Simulation summary

## hcp metallic lithium [#194]
WC results
density of states within about 0.4 eV of the Fermi energy: 0.474 states/eV per atom

## SnMg₂PCl₃ [#123], Si at the P position, 1 in 4
PW91 results
density of states within about 0.4 eV of the Fermi energy: 0.093 states/eV per atom

## B1 indium(III) nitride, Si at the N position, 6.25% Si
r²SCAN results
remark: doubtful
density of states within about 0.4 eV of the Fermi energy: 0.157 states/eV per atom

## tantalum diselenide [#194]
optB88-vdW results
remark: doubtful
density of states within about 0.4 eV of the Fermi energy: 0.660 states/eV per atom

## Cu₃InO₂ [#166]
PW91 results
density of states within about 0.4 eV of the Fermi energy: 0.073 states/eV per atom

## nickel cobalt sulfide [#141], Pd at the Co position, 1 in 8
PBEsol results
density of states within about 0.4 eV of the Fermi energy: 0.505 states/eV per atom

## CuAlSnO4 [Imma], neutral Sn-on-Cu antisite, 28-atom cell
PBE results
remark: doubtful
density of states within about 0.4 eV of the Fermi energy: 0.244 states/eV per atom

## ReWO₆ [#123], vanadium at the Re position, 1 in 4
PBEsol results
density of states within about 0.4 eV of the Fermi energy: 0.125 states/eV per atom

## silver monoxide [#131]
r²SCAN results
density of states within about 0.4 eV of the Fermi energy: 0.484 states/eV per atom

## diamond-cubic germanium, As at a substitutional site, 12.5% As
AM05 results
density of states within about 0.4 eV of the Fermi energy: 0.311 states/eV per atom

## MoNbS₄ [#8]
r2SCAN+rVV10 results
remark: doubtful
density of states within about 0.4 eV of the Fermi energy: 0.409 states/eV per atom

## HfTi₃CN₃ [#160], neutral vacancy on the N sublattice (site 3 of 3), 32-atom cell
optB86b-vdW results
density of states within about 0.4 eV of the Fermi energy: 0.380 states/eV per atom

## Co₃RuSi₄ [#146]
PBEsol results
remark: doubtful
density of states within about 0.4 eV of the Fermi energy: 0.514 states/eV per atom
degree of spin polarisation around EF: -23.18 %

## Hf3Nb2Al3 [P63/mcm], Mo substituting for Nb, 1 in 8
TPSS results
density of states within about 0.4 eV of the Fermi energy: 0.685 states/eV per atom

## NiCo₃Si₈ [#47]
LDA results
density of states within about 0.4 eV of the Fermi energy: 0.251 states/eV per atom

## Fe2PtNi [Cmmm]
r²SCAN results
density of states within about 0.4 eV of the Fermi energy: 0.625 states/eV per atom
degree of spin polarisation around EF: -56.82 %
maximum site-projected spin moment: 3.109 Bohr magnetons

## ZrTi3Si8 [Cm], neutral Si vacancy (site 4 of 6), 24-atom cell
PBEsol results
density of states within about 0.4 eV of the Fermi energy: 0.337 states/eV per atom

## MoNbS₂Se₂ [#156], neutral vacancy on the Nb sublattice, 24-atom cell
PBE+D3(BJ) results
density of states within about 0.4 eV of the Fermi energy: 0.260 states/eV per atom

## ferrosoferric oxide [#227], Mn at the Fe position (4-fold site), 1 in 12
PBEsol results
remark: not the ground state
density of states within about 0.4 eV of the Fermi energy: 0.836 states/eV per atom
degree of spin polarisation around EF: -87.89 %
net spin magnetization integrated over the cell: 25 Bohr magnetons
maximum site-projected spin moment: 4.023 Bohr magnetons

## VTi₃O₈ [#12]
PBEsol results
remark: doubtful
density of states within about 0.4 eV of the Fermi energy: 0.286 states/eV per atom
degree of spin polarisation around EF: 83.12 %

## 4H-gold
LDA results
density of states within about 0.4 eV of the Fermi energy: 0.286 states/eV per atom

## Ni₂Pt₂GeSi₃ [#6], Pd at the Pt position (site 1 of 2), 25% Pd
optB88-vdW results
density of states within about 0.4 eV of the Fermi energy: 0.262 states/eV per atom

## GaNb4Se8 [F-43m], neutral Ga interstitial, 26-atom cell
GFN1-xTB (tight binding) results
density of states within about 0.4 eV of the Fermi energy: 0.864 states/eV per atom

## Fe₄ScY [#216], neutral vacancy on the Fe sublattice, 24-atom cell
LDA results
density of states within about 0.4 eV of the Fermi energy: 1.073 states/eV per atom
degree of spin polarisation around EF: -16.60 %
net spin magnetization integrated over the cell: 19.25 Bohr magnetons
maximum site-projected spin moment: 1.583 Bohr magnetons

## MoNbN₂ [#25], neutral vacancy on the N sublattice (next to 2 Mo and 4 Nb), 32-atom cell
PBEsol results
density of states within about 0.4 eV of the Fermi energy: 0.400 states/eV per atom

## Cu₃NiCo₂ [#164], Pd at the Co position, 12.5% Pd
LDA results
density of states within about 0.4 eV of the Fermi energy: 0.914 states/eV per atom
degree of spin polarisation around EF: -55.89 %
net spin magnetization integrated over the cell: 13.84 Bohr magnetons
maximum site-projected spin moment: 1.572 Bohr magnetons

## AlRuMnTa [#216]
PBEsol results
remark: doubtful
density of states within about 0.4 eV of the Fermi energy: 0.758 states/eV per atom
degree of spin polarisation around EF: -59.83 %

## Bi₂Cu [#140], Ag at the Cu position, 1 in 8
PBEsol results
density of states within about 0.4 eV of the Fermi energy: 0.483 states/eV per atom

## GaBSb₂ [#156], Pb at the Ga position, 25% Pb
PBEsol results
density of states within about 0.4 eV of the Fermi energy: 0.228 states/eV per atom

## MoTiSe₄ [#187]
GFN1-xTB (tight binding) results
remark: doubtful: it relaxed to a cell whose proportions differ from the given one's by over 8%
density of states within about 0.4 eV of the Fermi energy: 0.602 states/eV per atom

## GaAl2 [P-3m1], B substituting for Ga, 1 in 9
PBEsol results
remark: doubtful
density of states within about 0.4 eV of the Fermi energy: 0.341 states/eV per atom

## Ti₃NbHf₂C₆ [#12], neutral vacancy on the C sublattice (next to 2 Hf, 1 Nb and 3 Ti), 24-atom cell
PBEsol results
density of states within about 0.4 eV of the Fermi energy: 0.267 states/eV per atom